CuPd2Mg [P4/mmm] was studied in DFT-PBEsol (remark: without LO-TO splitting), where its highest zone-center phonon equals 291 cm⁻¹.

TiSe [P-6m2] was studied in HISS+SOC (remark: without LO-TO splitting), where its highest zone-center phonon equals 308 cm⁻¹.

Within PET-OMat-S (machine-learned potential), MgGePAs [R3m] (remark: without LO-TO splitting) is found to have a highest zone-center phonon of 386 cm⁻¹.

Zn3CdTe4 [P-4m2] (+1.6% (001) biaxial strain, out-of-plane dimension fixed) was studied in DFT-r2SCAN (remark: without LO-TO splitting), where its highest zone-center phonon equals 183 cm⁻¹.

Within DFT (LDA), Ba2H3Br [P-3m1] (cell parameters taken from Ba2H3I) (remark: without LO-TO splitting) is found to have a highest zone-center phonon of 888 cm⁻¹.

Within DFT-r2SCAN, Ag2Cu3Pt [P-3m1] (cell parameters taken from NiCu3Ag2) (remark: without LO-TO splitting) is found to have a highest zone-center phonon of 254 cm⁻¹.

NaKCsAs [P-3m1] was studied in DFT-PBEsol (remark: without LO-TO splitting), where its highest zone-center phonon equals 157 cm⁻¹.

Lu2MgGeO6 [R3] was studied in DFT-PBEsol (remark: without LO-TO splitting), where its highest zone-center phonon equals 661 cm⁻¹.